Simulation summary

At the PBE level, rhombohedral CdHgSeTe (space group R3m) shows a length of lattice vector a of 4.553 Å, a length of lattice vector c of 22.28 Å, a mass density of 6.471 g/cc, a mean nearest-neighbor separation of 2.752 Å, a minimum first-shell coordination distance d_min of Se of 2.716 Å and a longest Se–neighbour distance in the first coordination sphere of 2.742 Å.
At the r2SCAN level, hexagonal Cs6CuAgO2 (space group P-6m2) (-0.5% (0001) biaxial strain) shows a theoretical lowest direct band-gap energy E_dir of 1.717 eV.